Calculated properties

1. initially clean Al(111) with 3.6 Cl atoms added per nm², recoil ejection of AlCl from the surface, kick along the outward normal to the group fragment of 1 Al and 1 Cl as a whole with ligands that it shared with its neighbours, which has 8 Al-Al and 1 Cl-Al bonds to the surface and whose Al lies 3.55 Å below the highest atom, 0.83 nm² cell at 0 K: r2SCAN molecular dynamics (remark: not checked against measurements) outward kinetic energy left to the fragment of 1 Al and 1 Cl once it has escaped (estimated after a recoil of 4.001 eV) 0.43 eV, outward kinetic energy left to the fragment of 1 Al and 1 Cl once it has escaped (estimated after a recoil of 5.347 eV) 1.57 eV